Sr2ZrO2S2 in I4/mmm; TASK; hole effective mass mh* harmonically averaged over directions 0.594 m_0; median of the optical transition energies 8.358 eV
ZnCu3Ca4 in Pmm2; SevenNet-0 (machine-learned potential); Voigt–Reuss–Hill shear modulus 12.38 GPa; E_Hill 32.95 GPa; VRH Poisson's ratio 0.331; vL (polycrystal) 3.729 km/s; speed of sound (shear waves, polycrystal) 1.873 km/s; θD^el 215.3 K